DFT results

## FeCrBr<sub>6</sub>, ultrathin sheet, -1.6% biaxial strain in its plane
PET-OMat-S (machine-learned potential) results
remark: not the ground state
strain energy per atom: 2.974 meV atom⁻¹
avg. in-plane σ<sub>2D</sub> (tension > 0): -0.727 N/m

## YAlO3 in R-3, +1% biaxial strain in the (0001) plane
GGA-PBEsol results
strain energy per atom: 2.446 meV atom⁻¹
average in-plane stress (tensile positive): 3.726 GPa

## RuFe3C4 in R3, +3.38% shear strain between [11-20] and [1-100]
GGA-PBEsol results
strain energy per atom: 4.289 meV atom⁻¹
shear stress component: 4.635 GPa

## AlAuAsI in R3m, -0.8% biaxial strain in the (0001) plane
GGA-PBE results
strain energy per atom: 0.963 meV atom⁻¹
average in-plane stress (tensile positive): -0.672 GPa

## ScGa<sub>2</sub>InN<sub>4</sub> in P-42m, +2% uniaxial strain along [100]
GGA-PBEsol results
strain energy per atom: 1.594 meV atom⁻¹
tension-positive uniaxial stress: 2.082 GPa

## PtFeAs in P-62m, -3.6% biaxial strain in the (0001) plane, other dimensions held
PET-OMat-S (machine-learned potential) results
strain energy per atom: 39.80 meV atom⁻¹
average in-plane stress (tensile positive): -11.67 GPa

## TaNaSO<sub>2</sub> in P4/mmm, -2% biaxial strain in the (110) plane
r²SCAN results
strain energy per atom: 11.16 meV atom⁻¹
average in-plane stress (tensile positive): -5.863 GPa

## Ni<sub>4</sub>PdCoFe<sub>2</sub> in C2/m, +0.75% uniaxial strain along [010]
EAM (force field) results
strain energy per atom: 0.161 meV atom⁻¹
tension-positive uniaxial stress: 0.605 GPa

## KFeCr2O8 in C2/m, +1% biaxial strain in the (001) plane
SevenNet-l3i5 (machine-learned potential) results
strain energy per atom: 0.758 meV atom⁻¹
average in-plane stress (tensile positive): 0.748 GPa

## Zn<sub>4</sub>MgO<sub>5</sub> in R3m, -1.5% biaxial strain in the (0001) plane
PET-OMAD-S (machine-learned potential) results
strain energy per atom: 4.018 meV atom⁻¹
average in-plane stress (tensile positive): -3.628 GPa

## Pd<sub>6</sub>LiNa in C2/m, +2% biaxial strain in the (001) plane, other dimensions held
PET-OMat-S (machine-learned potential) results
strain energy per atom: 8.647 meV atom⁻¹
average in-plane stress (tensile positive): 4.260 GPa

## Ga<sub>3</sub>InPAs<sub>3</sub> in Pm, -1.5% uniaxial strain along [010]
AM05 results
strain energy per atom: 1.747 meV atom⁻¹
tension-positive uniaxial stress: -1.579 GPa

## rutile hafnium(IV) oxide in P4<sub>2</sub>/mnm, -3% biaxial strain in the (001) plane
DFT-LDA results
strain energy per atom: 28.33 meV atom⁻¹
average in-plane stress (tensile positive): -12.88 GPa

## CeLaH<sub>6</sub> in R-3m, +3% biaxial strain in the (11-20) plane, other dimensions held
MACE-MPA-0 (machine-learned potential) results
strain energy per atom: 10.61 meV atom⁻¹
average in-plane stress (tensile positive): 5.135 GPa

## chalcopyrite CuInSe2 in I-42d, +2% uniaxial strain along [001], other dimensions held
GGA-PBE results
strain energy per atom: 1.641 meV atom⁻¹

## rock-salt HfN in Fm-3m, +3.6% biaxial strain in the (111) plane
GGA-PBE results
remark: doubtful
strain energy per atom: 38.97 meV atom⁻¹

## Pb8Se7Te in C2/m, -2% biaxial strain in the (100) plane
MACE-MPA-0 (machine-learned potential) results
strain energy per atom: 4.592 meV atom⁻¹
average in-plane stress (tensile positive): -1.196 GPa

## tetragonal zirconium(IV) oxide, +1% uniaxial strain along [110], other dimensions held
PET-OMat-S (machine-learned potential) results
strain energy per atom: 1.500 meV atom⁻¹
tension-positive uniaxial stress: 4.158 GPa

## GaAl<sub>2</sub>ScO<sub>6</sub> in R3, +2.25% shear strain between [1-100] and [0001]
r²SCAN results
strain energy per atom: 1.590 meV atom⁻¹
shear stress component: 2.326 GPa

## Zr<sub>3</sub>Ge<sub>3</sub>N<sub>8</sub> in C2, +1% biaxial strain in the (100) plane
SevenNet-l3i5 (machine-learned potential) results
strain energy per atom: 1.336 meV atom⁻¹
average in-plane stress (tensile positive): 1.631 GPa

## Zn5Ga in P-6m2, -3% uniaxial strain along [1-100]
GGA-PBEsol results
remark: doubtful
strain energy per atom: 2.504 meV atom⁻¹

## Zn<sub>3</sub>HgSe<sub>2</sub>Te<sub>2</sub> in P3m1, +3% biaxial strain in the (0001) plane
PET-OMAD-S (machine-learned potential) results
strain energy per atom: 11.75 meV atom⁻¹
average in-plane stress (tensile positive): 2.297 GPa

## Ge<sub>7</sub>C in P-43m, +3% biaxial strain in the (001) plane, other dimensions held
SevenNet-l3i5 (machine-learned potential) results
strain energy per atom: 15.22 meV atom⁻¹
average in-plane stress (tensile positive): 3.690 GPa

## copper silver sulfide in Cmcm, -3.6% biaxial strain in the (010) plane, other dimensions held
DFT-LDA results
remark: doubtful: it relaxed to a cell whose proportions differ from the given one's by over 8%
strain energy per atom: 21.68 meV atom⁻¹
average in-plane stress (tensile positive): -6.198 GPa